First-principles data

hexagonal PdAg6Au in P-6m2 was studied in r²SCAN, where its heat of formation equals -0.1 eV/atom.
Within r²SCAN, rhombohedral Ra3(AsO4)2 in R-3m is found to have an E above hull of 0.0 meV per atom, a cohesive energy of 4.98 eV/atom, a crystallographic density Dx of 7.22 g/cm³ and a heat of formation with spin-orbit effects included of -2.452 eV/atom.
C4H18Cl6Hg3N2O2S2 in P-1 was studied in r2SCAN+rVV10, where its absolute value of eQV_zz/h at the oxygen nucleus equals 8.42 MHz, its frequency of the uppermost O NQR line equals 2.30 MHz, its sulfur electric field gradient (Vzz) equals -12.0 ×10²¹ V/m², its quadrupole asymmetry parameter for sulfur equals 0.96, its absolute value of eQV_zz/h at the sulfur nucleus equals 20.2 MHz and its frequency of the uppermost S NQR line equals 11.6 MHz.
Within GW (G0W0@r2SCAN), monoclinic BaAs2P in C2/m is found to have a calculated band gap Eg of 1.1 eV.
Within r2SCAN+rVV10, orthorhombic GeOCl2 in Pnna is found to have a ΔE(VB1–VB2) of 0.00 eV.
Within r²SCAN, monoclinic sodium zinc phosphate in P2_1/c is found to have a heat of formation of -2.3 eV/atom.
Within r2SCAN+rVV10, NaAlTeS in Cc is found to have a V/N of 27 Å3/atom.
orthorhombic BaSrCuGeSi2 in Fmmm was studied in r²SCAN, where its NN Cu–Si separation equals 2.33 angstrom, its NN Ge–Si separation equals 2.47 angstrom, its NN Sr–Ge separation equals 3.36 angstrom and its NN Ba–Ge separation equals 3.42 angstrom.
Within r²SCAN, tetragonal ScTiCu in P4/nmm is found to have an energy width ΔE of the hyperbolic window of 0.00 eV and an average imaginary part of the interband relative permittivity (800–2500 nm) of 34.
Within r²SCAN, monoclinic La2ScInO6 in P2_1/c is found to have a mean atoms-in-molecules (AIM) charge on La of 2.14 e, a mean atoms-in-molecules (AIM) charge on Sc of 2.08 e, a mean atoms-in-molecules (AIM) charge on In of 1.93 e and a mean atoms-in-molecules (AIM) charge on O of -1.38 e.
Within r²SCAN, tetragonal Cu2FeInSe4 in I-42m is found to have an n-type DOS effective mass of 2.7 m₀, an effective density of states in the conduction band at 300 K of 1.1e+20 cm^-3, an energy difference from the first conduction band to the next with the same spin of 0.03 eV, a hole effective mass of 1.1 m₀, a valence-band density-of-states effective mass of 1.5 m₀ and a NV (300 K) of 4.4e+19 cm^-3.
Within r2SCAN with spin–orbit coupling, Sn3B4O9 in P21/c is found to have a r²SCAN bandgap including SOC of 3.11 eV.